First-principles data

Crystal & Space group & observed & Theory & Remark & Result \\
\hline
PbAlO(BO3) & Pnma & - & r²SCAN with spin–orbit coupling & - & Eg (r2SCAN+SOC) 3.24 eV \\
TmRhIn & P-62m & - & r²SCAN & - & width of the energy range where the principal components of Re ε differ in sign 0.00 eV; mean imaginary dielectric constant ε₂ due to interband transitions at wavelengths of 800 to 2500 nm 48 \\
Ti6PdC4 & Cmcm & - & r²SCAN & - & lightness (L*) 73; CIELAB a* 0.00; yellowness (b*) -1; CIELAB chroma C* 1 \\
AgHP2O6 & C2/c & - & r²SCAN+rVV10 shifted to the HSE06 gap & - & direct optical absorption onset E_onset at 1 μm⁻¹ 4.43 eV; calculated onset energy in excess of the band gap Eg 0.39 eV; direct optical absorption onset E_onset at 10 μm⁻¹ 5.41 eV; direct optical absorption coefficient α at λ = 589 nm 0.00 per μm; photovoltaic efficiency limit of a 0.5 μm film from direct optical transitions 0.0 % \\
C14H14O7Zn & P21 & - & r²SCAN+rVV10 & - & pressure coefficient of the band gap dE_g/dP -114 meV/GPa; calculated hydrostatic deformation potential of the gap (dE_g/dlnV) 1.93 eV; calculated volume deformation potential of the minimum direct band gap 1.93 eV; hydrostatic bulk modulus 16.9 GPa \\
LaIr3Al2 & P6/mmm & - & r²SCAN & - & real part ε1 of the complex permittivity for 633 nm light -4.4; imaginary dielectric function ε2(633 nm) 14 \\
LaPd2SiH & Cmcm & - & r²SCAN & - & average volume per atom 15.9 Å^3/atom \\
BaSr5Te6 & C2/m & - & r²SCAN+rVV10 & - & CBM effective mass 0.37 m_0 \\
TiNi6Ga & P4/mmm & - & r²SCAN & - & formation enthalpy -0.38 eV/atom \\
RaAt2 & Fm-3m & - & r²SCAN+rVV10 & - & electron effective mass for density of states calculations 0.22 m_0; NC (300 K) 2.6e+18 cm⁻³; E_CB2 − E_CB1 1.13 eV; hole effective mass 0.68 m_0; hole DOS effective mass 2.4 m_0; effective DOS Nv (T = 300 K) 9.6e+19 cm⁻³ \\
Fe2WAl & Fm-3m & - & r²SCAN & - & imaginary part of the interband dielectric function at 3 eV 26; imaginary part of the interband dielectric function at 5 eV 9.1 \\
SrGeN2 & I-42d & - & r²SCAN shifted to the HSE06 gap & - & direct optical absorption onset E_onset at 1 μm⁻¹ 3.99 eV; calculated onset energy in excess of the band gap Eg 0.08 eV; direct optical absorption onset E_onset at 10 μm⁻¹ 5.02 eV; direct optical absorption coefficient α at λ = 589 nm 0.00 per μm; photovoltaic efficiency limit of a 0.5 μm film from direct optical transitions 0.0 % \\
Y6CP2Se3 & C2/m & - & r²SCAN & - & width of the energy range where the principal components of Re ε differ in sign 0.05 eV; mean imaginary dielectric constant ε₂ due to interband transitions at wavelengths of 800 to 2500 nm 2.7 \\
Ti3Nb2 & I4/mmm & Ti0.6Nb0.4 (alloy, β (bcc), Im-3m): bulk modulus = 126.6 GPa (single crystal, from single-crystal elastic constants) & r²SCAN & - & bulk modulus 115 GPa \\
Ca6Pd5Zn & Immm & - & r²SCAN & - & imaginary part of the interband dielectric function at 3 eV 4.7; imaginary part of the interband dielectric function at 5 eV 4.0 \\
BaIn2Ga2 & I4/mmm & - & r²SCAN & - & mean Bader charge on barium atoms 1.26 e; mean Bader charge on indium atoms -0.29 e; mean Bader charge on gallium atoms -0.35 e \\
Ca2YVO6 & P21/c & - & r²SCAN & - & number of 4d electrons per yttrium atom in filled states 1.3; occupied Y 4d band centre relative to the VBM -2.40 eV; number of 3d electrons per vanadium atom in filled states 2.8; occupied V 3d band centre relative to the VBM -3.40 eV; number of 2p electrons per oxygen atom in filled states 5.0; occupied O 2p band centre relative to the VBM -1.78 eV \\
Ni2Pt3Au & P4/mmm & - & r²SCAN & - & N(EF) including spin-orbit coupling 0.86 per eV per atom \\
Ca2Y2In3 & R-3m & - & r²SCAN & - & lightness (L*) 77; CIELAB a* 2; yellowness (b*) 4; CIELAB chroma C* 4 \\
Ca2FeWO6 & P-1 & - & r²SCAN+U & - & mh* at 3° from [011] 3.0 m_0; hole effective mass at 3 degrees from the direction perpendicular to the bc plane 45 m_0 \\
Sc2MgRh4Zn & R-3m & - & r²SCAN & - & imaginary part of the interband dielectric function at 3 eV 9.4; imaginary part of the interband dielectric function at 5 eV 12 \\
PaOTe & P4/nmm & - & HSE06 & - & maximum absolute local magnetic moment on Pa (atomic-sphere integration) 0.82 μB \\
Ca2Pt2Bi3 & C2/m & - & r²SCAN+rVV10 & metallic, and in good metals electrons carry most of the heat & ratio of bulk modulus to shear modulus 3.97; longitudinal sound velocity vL 3.04 km/s; transverse elastic wave velocity vt 1.32 km/s; average speed of sound 1.49 km/s; Debye temperature TD 151 K; κ_min 0.37 W m-1 K-1 \\
Ag2Ga2Te3S & C2 & - & r²SCAN+rVV10 & - & bulk modulus 49 GPa \\